Task: estimate the ωB97X-D3(BJ) result for the gas-phase ligand exchange ScHBr2 + AlH3 → ScH2Br + AlH2Br.
Answer: Sc-Br distance (reacting bond in the first reactant) 2.43 Å, Sc-Br Mayer bond order (reacting bond in the first reactant) 1.06, Hirshfeld charge on the Sc in the first reactant 0.65 e, Al-H distance (reacting bond in the second reactant) 1.59 Å, Al-H Mayer bond order (reacting bond in the second reactant) 0.95 and Hirshfeld charge on the Al in the second reactant 0.49 e